Calculated properties

SevenNet-0 (machine-learned potential) run on molybdenum rhodium phosphide MoRhP [#62], (010) surface, film thickness 5.8 Å finished: surface energy = 1.2 J/m²